First-principles data

Calculations on Sn3Si3N8 (space group Pm, No. 6) with PBEsol+D3(BJ) (remark: doubtful) yield a hole eff. mass (directional harmonic avg.) of 2.192 m_0.
With DFT-PBEsol, we obtain for the (1 0 0) surface of YGeS (space group P4/nmm, No. 129) (11.2 Å film) an E_vac − E_F of 4.13 eV.
Calculations on the (1 1 0) surface of Ni2Ge3O8 (space group C2/m, No. 12) (14.6 Å film) with DFT-r2SCAN yield a maximum local spin moment of 1.679 Bohr magnetons.
With DFT (LDA), we obtain for CaZn2Sb2 (space group Amm2) (remark: doubtful: it includes the strain energy of another functional's geometry) an enthalpy of formation of -0.39 eV per atom.
Calculations on the (11-20) surface of Hf4InC2As (space group P-6m2, No. 187) (6.7 Å film) with PET-MAD-S 1.6 (machine-learned potential) yield an E_surf of 2.30 J/m2.
With DFT-HSE06, we obtain for an Al dopant on a Ga site (site 1 of 3) in In3Ga3As2Sb4 (space group Pmm2, No. 25) (1 in 6) a substitutional energy of -0.08 eV.
Calculations on a neutral Mo-on-Pd antisite defect in Ti2MoPd (space group Fm-3m, No. 225) (32-atom cell, from the pure elements) with DFT-HSE06 (remark: doubtful: it includes the strain energy of another functional's geometry) yield an E_f of 1.55 eV.
With HISS, we obtain for a neutral vacancy on the Se sublattice (site 1 of 3) in a sheet of WMoSSe3 (36-atom cell) (remark: doubtful) a valence band maximum below the vacuum level of 6.12 eV.